[DFT (r2SCAN)] Nb4GaAlC2 in P-6m2: volume-normalized absorption cross section of a small nanosphere in water (400–700 nm) = 11 μm²/μm³, volume-normalized absorption cross section of a small nanosphere in water (700–1350 nm) = 5.6 μm²/μm³